crystal & case & method & remark & result \\
\hline
Ru(C₆H₆)(chd)* → Ru(C₆H₆)* + chd* on the Ru(101̄1) surface & chd: 1,3-cyclohexadiene & harmonic transition-state theory on r2SCAN+rVV10//rev-vdW-DF2 & the same calculation in rev-vdW-DF2 missed its lab check on barriers; the path may rise further; only an estimate, as no saddle converged & lg(k_fwd/s⁻¹) at 200 °C 1.2; lg(k_fwd/s⁻¹) at 300 °C 3.3; lg(k_fwd/s⁻¹) at 400 °C 4.7; log10 of the reaction probability per gas-surface collision at 300 °C 0.0 \\
N₂H₄* → 2 NH₂* on CO-precovered Ir(111) (7.8 CO/nm²) & periodic surface cell of 1.03 square nanometres & harmonic transition-state theory on RPBE//rev-vdW-DF2 & the layer rearranges into a higher form than its reference, and a lower one may exist; the saddle is mainly another motion than the bond's breaking & lg(k_fwd/s⁻¹) at 200 °C 7.9; lg(k_fwd/s⁻¹) at 300 °C 9.0; lg(k_fwd/s⁻¹) at 400 °C 9.8; log10(k_rev/s⁻¹) at 300 °C, per site at unit coverages 2.0 \\
reaction Rh(EtCp)(cod)* → Rh(cyclo[CH2CH2CHCHCH2CHCHCH])(EtCp)* + H* on Rh(211) precovered with 7.3 CO per nm² & 1.78 nm² cell, cod: 1,5-cyclooctadiene & harmonic transition-state theory on rev-vdW-DF2 & this method missed its lab check on clean surfaces' barriers; the saddle has no imaginary mode on a rigid slab; may be too fast, as any rise to the separated fragments isn't counted & lg(k_fwd/s⁻¹) at 200 °C 3.9; lg(k_fwd/s⁻¹) at 300 °C 5.4; lg(k_fwd/s⁻¹) at 400 °C 6.5; log10(reaction probability per collision from the gas) at 300 °C, site blocking by the layer ignored 0.0 \\